Computed values

With HISS, we obtain for a nanosheet of HfSnPtSe$_{6}$ (#146) (1 ML) an ionization energy of 6.55 eV.
With r2SCAN meta-GGA, we obtain for the LaAu$_{4}$AgGa$_{2}$ (11$\bar{2}$0) surface (#166) (8.9 Å slab) (remark: doubtful) a DOS within ~0.2 eV of E$_{F}$ of 0.416 states/eV per atom.
With r2SCAN meta-GGA, we obtain for an As$_{\mathrm{Te}}$ center in stannite Cu$_{2}$ZnSiTe$_{4}$ (#121) (substitution level 1/16) (remark: doubtful) a substitution energy of 0.49 eV.
With HSE06 hybrid DFT, we obtain for the NbCoNiAl (1 1 0) surface (#216) (6.3 Å slab) a DOS within ~0.2 eV of E$_{F}$ of 0.355 states/eV per atom, a near-E$_{F}$ spin polarization of 59.47 % and a largest atomic spin magnetic moment of 1.793 Bohr magnetons.